{"formula": "(100) TaAl surface", "sg": "#141", "case": "9.8 Å film", "xc": "PBEsol", "mean density of states in a window of roughly ±0.2 eV centred on EF [states/eV per atom]": 0.742}
{"formula": "Sc8As3Te3Se", "sg": "#166", "case": "neutral Vac_Te, 30-atom cell, from the pure elements", "xc": "r²SCAN+SOC", "remark": "doubtful: it includes the strain energy of another functional's geometry", "ΔEf [eV]": 3.63}
{"formula": "WIr2Co", "sg": "#38", "xc": "PBEsol", "mean density of states in a window of roughly ±0.4 eV centred on EF [states/eV per atom]": 0.675, "spin polarization ratio near the Fermi energy [%]": 2.13, "maximum site-projected spin moment [μ_B]": 0.526}
{"formula": "Sc3Hf4Zr4", "sg": "Immm", "case": "(110) surface, 7.7 Å film", "xc": "PBEsol", "specific surface energy [J m-2]": 1.62}